Calculated properties

* CSi (space group F-43m, No. 216), Pb_Si at the (110) APB, with an in-plane translation away from the ideal structure, q = 0: r2SCAN nearest-neighbour distance of Pb at the site closest to the fault plane 2.15 Å, dNN(Pb) far from the fault 2.15 Å, V_rel (far from the fault) 12.3 Å3
* Pb interstitial in a-SiO2, for q = +1, averaged over cells with only the lowest-energy site of each counted: r2SCAN (remark: this method missed its lab check; a learned potential made the glass) shortest interatomic distance from Pb 2.61 Å